r²SCAN+rVV10 predicts that rock-salt TiC [Fm-3m] has a bulk modulus B of 267 GPa. As measured, TiC (Fm-3m) has a bulk modulus of 242 GPa (NaCl structure, from elastic constants).
DFT (r2SCAN) gives Mg$_{2}$Ga$_{5}$ [I4/mmm] a logarithmic moment ω$_{log}$ of the Eliashberg spectral function at the r2SCAN level of 13.8 meV and a λ⟨ω²⟩ (r2SCAN) of 112 meV².
DFT (r2SCAN) predicts that NbVB$_{4}$ [P6/mmm] has a bulk modulus B of 295 GPa.
r²SCAN+U+rVV10 predicts that CaCu$_{2}$O$_{4}$ [I4$_{1}$/a] has a V/N of 10.8 Å³/atom.
r²SCAN+rVV10 predicts that the (1 2 1) POBr$_{3}$ surface [Pnma] has an E$_{surf}$ of 0.13 J m-2.
r²SCAN+rVV10 predicts that InNb3O9 [P21] has a formation energy per atom of -2.70 eV atom⁻¹.
DFT (r2SCAN) gives Ti$_{8}$O$_{13}$ [R-3] a phonon thermal conductivity κ$_{ph}$ in the direction where it is highest, from the Boltzmann equation with r2SCAN at 300 K of 2.81 W m-1 K-1.
DFT (r2SCAN) predicts that 8H hexagonal perovskite Ba$_{2}$CrTaO$_{6}$ has a ρ of 7.45 g/cm^3, an energy above the convex hull of competing phases of -71 meV per atom and an energy of cohesion of 6.38 eV atom⁻¹.
ensemble Monte Carlo (on r²SCAN's valleys corrected by HSE06) gives cubic BAs (remark: with couplings borrowed from higher states) a drop in electron drift velocity from its peak to its value at twice the peak field of 5 %, a peak drift velocity v$_{p}$ of electrons of 1.04 10⁷ cm/s, a field strength at which the electron drift velocity rises to 90% of its maximum of 32 kV/cm, a longitudinal electron mobility (∥ E, Monte Carlo) of 1100 cm² V⁻¹ s⁻¹, an ensemble-averaged electron energy at a field strength of 100 kV/cm of 0.321 eV and an average electron velocity over the first 50 nm at 100 kV/cm of 1.46 10⁷ cm/s.
r²SCAN+U gives Al$_{3}$CrO$_{6}$ [R3] a computed minimum direct energy gap of 4.08 eV.
DFT (r2SCAN) gives Cu$_{2}$HgO$_{4}$ [P-1] a formation energy per atom of -0.48 eV atom⁻¹.
hybrid DFT (HSE06) predicts that Ag2HgGeTe3Se [Cm] has a computed minimum direct energy gap of 0.34 eV, a ρ of 6.39 g/cm^3 and an energy above the convex hull of competing phases of 16 meV per atom.
DFT (r2SCAN) gives Li6UPd12 intermetallic [No. 148] (remark: the magnetic order is undecided) a largest site-resolved magnetic moment of 1.15 μ_B, a net magnetization of 0.00 T, a magnitude of the spin polarisation P at the Fermi energy of 0.00 % and a FM stabilisation energy against the most favourable competing order of -3 meV per magnetic atom.
DFT (r2SCAN) gives Sc$_{3}$TaN$_{4}$ [Cmmm] a root mean square Fermi velocity of 7.61 10⁵ m/s, an unscreened plasma frequency along a of 5.15 eV, a plasma frequency along the b axis of 5.81 eV and a c-axis plasma frequency of 5.57 eV.
HSEsol predicts that orthorhombic TmGaO$_{3}$ has a V/N of 10.4 Å³/atom.
hybrid DFT (HSE06) gives Zn2CoTa2O8 [C2/c] a computed band-gap energy of 4.55 eV.